{"formula": "trigonal platinum sulfide PtS2", "sg": "P-3m1", "case": "isolated sheet, 3L", "xc": "hybrid DFT (HSE06)", "ionisation energy [eV]": 5.85}
{"formula": "rhombohedral ordered In0.5Ga0.5P0.25As0.75(11-20) slab", "sg": "R3m", "case": "10.2 Å thick film", "xc": "DFT-PBE", "ionisation energy [eV]": 4.92}
{"formula": "S2Sc6Se3Te4", "case": "isolated sheet", "xc": "HSE03", "remark": "doubtful", "ionisation energy [eV]": 6.04}
{"formula": "orthorhombic ordered W0.5Mo0.5O3", "sg": "Pmn21", "case": "isolated sheet, 2L", "xc": "HSE06@PBE", "ionisation energy [eV]": 9.95}